DFT results

With DFT-HSE06, we obtain for Ru2Ba2Ge2C [C2/m] a calculated band gap of 0.00 eV. Calculations on Tl2RbCsF4 [P2/m] with DFT-HSE06 yield a calculated band gap of 4.46 eV. With DFT-HSE06, we obtain for IrSnSr2O6 [P21/c] a calculated band gap of 1.57 eV. Calculations on PbK3Rb3Br8 [R-3m] with DFT-HSE06 yield a calculated band gap of 4.78 eV. Calculations on MnSb2O6Te [C2/c] with DFT-HSE06 yield a calculated band gap of 3.22 eV. Calculations on NiMn2Si [I-4m2] with DFT-r2SCAN yield a calculated band gap of 0.00 eV. Calculations on CrTl2NaBr6 [P21/c] with r2SCAN+U+rVV10 yield a calculated band gap of 1.51 eV. With DFT-HSE06, we obtain for PrPd2O4 [I41/a] (remark: 4f levels left out) a calculated band gap of 0.00 eV.